Simulation summary

According to r²SCAN+rVV10, rhombohedral ThBaAs2 (space group R-3m) has an average QTAIM atomic volume of Ba of 28.4 Å³, an average QTAIM atomic volume of Th of 23.8 Å³ and an average QTAIM atomic volume of As of 37.2 Å³.

According to r²SCAN, monoclinic BiSiF7 (space group P21) has an energy separation between the two highest valence bands of 0.35 eV.

According to r²SCAN+rVV10, monoclinic NbTlOBr4 (space group C2) has a Tl 6s electron count per atom (filled states) of 1.9, an occupied Tl 6s band centre relative to the VBM of -3.54 eV, a Tl 6p electron count per atom (filled states) of 0.6, an occupied Tl 6p band centre relative to the VBM of -2.51 eV, a Nb 4d electron count per atom (filled states) of 3.0 and an occupied Nb 4d band centre relative to the VBM of -3.71 eV.

At the r²SCAN level, tetragonal Ni2PuSi2 (space group I4/mmm) shows an unscreened Drude plasma energy of 3.76 eV, a position of the lowest plasmon resonance of 17.45 eV, a −ε_1/ε_2 at 633 nm of 0.01, a total solar absorptance of an opaque surface of 45 %, a visible transmittance T_vis at a film thickness of 10 nm of 38 % and an interband ε_2 averaged over 800–2500 nm of 35.